Simulation summary

At the PBE level, orthorhombic Cd1 Dy2 Fe2 Sn3 (space group Cmcm, no. 63) shows a formation enthalpy of -0.2 eV/atom.
At the MACE-MPA-0 (machine-learned potential) level, Ga6NP3Sb2 (space group P3m1) shows a formation enthalpy of -0.2 eV/atom.
At the revPBE level, rhombohedral Al1 As2 In6 Sb5 (space group R3m, no. 160) shows a formation enthalpy of -0.2 eV/atom.
At the PBE+D3(BJ) level, trigonal Li1 Na1 Nb1 O2 (space group P3m1, no. 156) shows a formation enthalpy of -1.8 eV/atom.
At the PBE level, orthorhombic ordered GaAs0.75Sb0.25 (space group Pmm2, no. 25) shows a formation enthalpy of -0.3 eV/atom.
According to vdW-DF, monoclinic Al2 Bi2 Li3 (space group C2/m, no. 12) has a formation enthalpy of -0.3 eV/atom.
According to PBE+D3(BJ), trigonal Ga1 Li1 S1 Se1 (space group P3m1, no. 156) has a formation enthalpy of -0.7 eV/atom.
At the LDA level, orthorhombic As2 Ga2 Li1 (space group Cmmm, no. 65) shows a formation enthalpy of 0.0 eV/atom.
According to PET-OMat-S (machine-learned potential), Na3ZnYSe4 (space group P-43m) has a formation enthalpy of -1.0 eV/atom.
According to PBEsol, hexagonal ordered Sr0.5Ca0.5Mg2 (space group P6_3mc, no. 186) has a formation enthalpy of -0.1 eV/atom.
At the r2SCAN level, tetragonal Al3 Cu1 Ni1 Pt1 (space group P4mm, no. 99) (remark: doubtful: it includes the strain energy of another functional's geometry) shows a formation enthalpy of -0.6 eV/atom.
According to PBE+D3, Ga4TeSe2S (space group P3m1) has a formation enthalpy of -0.6 eV/atom.